Calculated properties

r²SCAN run on La3O4 (Pnma) finished: largest site-resolved magnetic moment = 0.06 μB, magnetization = 0.00 T
r²SCAN run on SrCa4Si2 (I-4m2) (remark: the magnetic order is undecided) finished: largest site-resolved magnetic moment = 0.12 μB, magnetization = 0.01 T, magnitude of the spin polarisation P at the Fermi energy = 6 %
r2SCAN+rVV10 run on Ba2MoN2 (P6_3/m) (remark: the magnetic order is undecided) finished: largest site-resolved magnetic moment = 0.02 μB, magnetization = 0.02 T, magnitude of the spin polarisation P at the Fermi energy = 60 %
r²SCAN run on cubic perovskite BaCrO3 finished: largest site-resolved magnetic moment = 1.68 μB, magnetization = 0.00 T, magnitude of the spin polarisation P at the Fermi energy = 0.00 %, energetic preference for ferromagnetism over the lowest-lying alternative ordering = -31 meV per magnetic atom
r2SCAN+U run on MoBO3 (R-3c) finished: largest site-resolved magnetic moment = 1.82 μB, magnetization = 0.00 T, energetic preference for ferromagnetism over the lowest-lying alternative ordering = -8.9 meV per magnetic atom
r²SCAN run on Mn3FePd4 (Cmmm) finished: largest site-resolved magnetic moment = 4.13 μB, magnetization = 0.12 T, magnitude of the spin polarisation P at the Fermi energy = 64 %, energetic preference for ferromagnetism over the lowest-lying alternative ordering = -97 meV per magnetic atom
r2SCAN+U run on Y4Cu4O9 (Pmm2) finished: largest site-resolved magnetic moment = 0.58 μB, magnetization = 0.00 T, energetic preference for ferromagnetism over the lowest-lying alternative ordering = -65 meV per magnetic atom
r²SCAN run on HfZr3N3 (Pm-3m) (remark: the magnetic order is undecided) finished: largest site-resolved magnetic moment = 0.09 μB, magnetization = 0.10 T, magnitude of the spin polarisation P at the Fermi energy = 3 %, energetic preference for ferromagnetism over the lowest-lying alternative ordering = 1 meV per magnetic atom
r2SCAN+rVV10 run on Co3Mn4SiO13(OH)3 (P1) finished: largest site-resolved magnetic moment = 2.43 μB, magnetization = 0.00 T, energetic preference for ferromagnetism over the lowest-lying alternative ordering = -26 meV per magnetic atom
r2SCAN+rVV10 run on BiNb2O7 (P2_1/c) finished: largest site-resolved magnetic moment = 0.56 μB, magnetization = 0.00 T, energetic preference for ferromagnetism over the lowest-lying alternative ordering = -3 meV per magnetic atom
HSE06 run on FeGaAlRhO6 (P3m1) finished: largest site-resolved magnetic moment = 3.71 μB, magnetization = 0.00 T, energetic preference for ferromagnetism over the lowest-lying alternative ordering = -316 meV per magnetic atom
r²SCAN run on MnGaAs2 (I-42d) finished: largest site-resolved magnetic moment = 3.89 μB, magnetization = 0.50 T, magnitude of the spin polarisation P at the Fermi energy = 100 %, energetic preference for ferromagnetism over the lowest-lying alternative ordering = 71 meV per magnetic atom
r²SCAN run on NbMnBe2 (R-3m) finished: largest site-resolved magnetic moment = 3.04 μB, magnetization = 0.00 T, magnitude of the spin polarisation P at the Fermi energy = 0.00 %
r²SCAN run on Mg2MnWN4 (P21/m) finished: largest site-resolved magnetic moment = 2.62 μB, magnetization = 0.00 T, magnitude of the spin polarisation P at the Fermi energy = 0.00 %, energetic preference for ferromagnetism over the lowest-lying alternative ordering = -20.8 meV per magnetic atom
r²SCAN run on MoMn (Pm-3m) finished: largest site-resolved magnetic moment = 2.74 μB, magnetization = 0.58 T, magnitude of the spin polarisation P at the Fermi energy = 49 %
r²SCAN run on GeIr2O6 (P-42_1m) finished: largest site-resolved magnetic moment = 0.36 μB, magnetization = 0.00 T, energetic preference for ferromagnetism over the lowest-lying alternative ordering = -28.2 meV per magnetic atom